Task: estimate the PET-OMat-S (machine-learned potential) result for Sn substituting for In (4-fold site) in ScIn2S4 (Imma) (1 in 8).
Answer: substitution energy 0.30 eV

Task: estimate the PET-OMAD-S+D3(BJ) (machine-learned potential) result for a substitutional Pt impurity at the Rh site (Pt_Rh) in Cu1 Rh1 S4 Si1 (Imma, #74) (sublattice concentration 1/4).
Answer: substitution energy 0.54 eV

Q: What does DFT-PBEsol give for a substitutional Ge impurity at the Ga site (Ge_Ga) in Cr1 F4 Ga1 (C2/c, #15) (sublattice concentration 1/6)?
A: The substitution energy is 0.71 eV.

Task: estimate the rev-vdW-DF2 result for Sc substituting for Y in Y2Co3Ge (R-3m) (1 in 8) (remark: doubtful: it includes the strain energy of another functional's geometry).
Answer: substitution energy -0.29 eV

Q: What does SOGGA11 give for Zn substituting for Al in MoSi2-type Au2Al (I4/mmm) (1 in 16) (remark: doubtful: it includes the strain energy of another functional's geometry)?
A: The substitution energy is 0.70 eV.

Task: estimate the DFT (r2SCAN) result for Sb substituting for Si in Ba3Ga3Si2NbO14 (P321) (1 in 4).
Answer: substitution energy 7.28 eV

Task: estimate the DFT-PBEsol result for Pb substituting for Sn (site 3 of 4) in MgLa2Sn9 (P4/mmm) (1 in 18).
Answer: substitution energy 0.25 eV

Task: estimate the rVV10 result for a substitutional O impurity at the S site (O_S) (site 4 of 5) in Mo2 Re2 S5 Te3 (Pm, #6) (sublattice concentration 1/10).
Answer: substitution energy -0.88 eV

Q: What does DFT-PBEsol give for a substitutional As impurity at the S site (As_S) in Au1 Ga1 S2 (R-3m, #166) (sublattice concentration 1/14)?
A: The substitution energy is 1.92 eV.

Q: What does DFT (r2SCAN) give for Cd substituting for Zn in ZnTiSiO5 (Cc) (1 in 4)?
A: The substitution energy is 0.54 eV.

Q: What does DFT (r2SCAN) give for In substituting for Ag in AgCu8 (I4/mmm) (1 in 5)?
A: The substitution energy is -0.16 eV.

Q: What does MACE-MPA-0 (machine-learned potential) give for Hg substituting for Al in LiAlSi2O6 (C222) (1 in 4)?
A: The substitution energy is 8.40 eV.

Q: What does vdW-DF3-opt1 give for Bi substituting for Ag (3-fold site) in Ag5Pb2O6 (P-31m) (1 in 10) (remark: doubtful: it includes the strain energy of another functional's geometry)?
A: The substitution energy is -0.38 eV.

Task: estimate the mBEEF result for a substitutional Cd impurity at the Bi site (Cd_Bi) in Bi1 S4 Sc1 Tl2 (P2/m, #10) (sublattice concentration 1/4) (remark: doubtful: it includes the strain energy of another functional's geometry).
Answer: substitution energy 0.39 eV

Q: What does MACE-MPA-0 (machine-learned potential) give for a substitutional Ni impurity at the Al site (Ni_Al) in Al2 Ir3 Ta1 (P4/mmm, #123) (sublattice concentration 1/8)?
A: The substitution energy is 2.31 eV.

Task: estimate the hybrid DFT (HSE06) result for a substitutional Cu impurity at the Ge site (Cu_Ge) in Ge1 S2 (I-42d, #122) (sublattice concentration 1/10) (remark: doubtful: it includes the strain energy of another functional's geometry).
Answer: substitution energy 3.86 eV

Task: estimate the DFT (r2SCAN) result for a substitutional Ru impurity at the Fe site (Ru_Fe) in Fe1 Ni3 (P63/mmc, #194) (sublattice concentration 1/6).
Answer: substitution energy 0.79 eV

Q: What does r²SCAN+rVV10+SOC give for a substitutional Hf impurity at the Lu site (Hf_Lu) in Al1 Au1 Lu1 (P31m, #157) (sublattice concentration 1/9) (remark: doubtful: it includes the strain energy of another functional's geometry)?
A: The substitution energy is 0.71 eV.

Task: estimate the PET-OMat-S (machine-learned potential) result for a substitutional Pt impurity at the Pd site (Pt_Pd) in Heusler TiPd2Sn (Fm-3m, #225) (sublattice concentration 1/16).
Answer: substitution energy -0.13 eV

Q: What does SOGGA give for a substitutional Te impurity at the Se site (Te_Se) (site 3 of 3) in Se3 Ti1 (P21/m, #11) (sublattice concentration 1/24) (remark: doubtful: it includes the strain energy of another functional's geometry)?
A: The substitution energy is 0.60 eV.

Task: estimate the hybrid DFT (HSE06) result for a substitutional In impurity at the Cu site (In_Cu) in delafossite CuAlO2 (R-3m, #166) (sublattice concentration 1/7) (remark: doubtful: it includes the strain energy of another functional's geometry).
Answer: substitution energy 1.46 eV

Task: estimate the DFT (r2SCAN) result for a substitutional Al impurity at the Zn site (Al_Zn) (site 2 of 2) in ordered Mg0.5Zn0.5O (C222, #21) (sublattice concentration 1/12).
Answer: substitution energy -2.44 eV

Task: estimate the PET-OMat-S (machine-learned potential) result for a substitutional Ta impurity at the Nb site (Ta_Nb) (site 1 of 2) in Hf2 Nb2 S10 Zr1 (P3m1, #156) (sublattice concentration 1/6) (remark: doubtful: it includes the strain energy of another functional's geometry).
Answer: substitution energy -0.18 eV

Task: estimate the N12 result for a substitutional Pb impurity at the Cd site (Pb_Cd) (site 2 of 2) in Cd2 Mg1 Te3 (Cc, #9) (sublattice concentration 1/12) (remark: doubtful: it includes the strain energy of another functional's geometry).
Answer: substitution energy 0.73 eV

Task: estimate the SevenNet-0 (machine-learned potential) result for a substitutional Mg impurity at the In site (Mg_In) in Au6 In1 (P4/mmm, #123) (sublattice concentration 1/4).
Answer: substitution energy -1.11 eV

Q: What does DFT-PBEsol give for a substitutional Cd impurity at the Ga site (Cd_Ga) in Ga1 Mg1 Pd2 (P4/mmm, #123) (sublattice concentration 1/8)?
A: The substitution energy is 0.42 eV.

Q: What does optB88-vdW give for a substitutional Ca impurity at the Sr site (Ca_Sr) in Sb2 Sr1 Zn1 (P4/nmm, #129) (sublattice concentration 1/8) (remark: doubtful: it includes the strain energy of another functional's geometry)?
A: The substitution energy is 0.31 eV.

Task: estimate the r²SCAN+D3(BJ) result for a substitutional N impurity at the S site (N_S) (next to 3 Hf) in Hf1 S2 Se4 Sn2 (P3m1, #156) (sublattice concentration 1/8) (remark: doubtful).
Answer: substitution energy 1.85 eV

Task: estimate the hybrid DFT (HSE06) result for a substitutional Ni impurity at the Pd site (Ni_Pd) in Pd2 Pt5 Y1 (Pbam, #55) (sublattice concentration 1/8).
Answer: substitution energy -0.37 eV

Q: What does r²SCAN+D3(BJ)-ATM+SOC give for Mo substituting for Ti (site 1 of 2) in Ti4SnC2Se (P-6m2) (1 in 16) (remark: doubtful: it includes the strain energy of another functional's geometry)?
A: The substitution energy is 2.00 eV.

Task: estimate the hybrid DFT (HSE06) result for a substitutional Sb impurity at the Te site (Sb_Te) in Cd3 Hg1 Se2 Te2 (Amm2, #38) (sublattice concentration 1/8) (remark: doubtful: it includes the strain energy of another functional's geometry).
Answer: substitution energy 1.82 eV

Q: What does DFT-PBEsol give for a substitutional Zr impurity at the vanadium site (Zr_V) in Al1 O6 Sc2 V1 (R3, #146) (sublattice concentration 1/4)?
A: The substitution energy is -2.44 eV.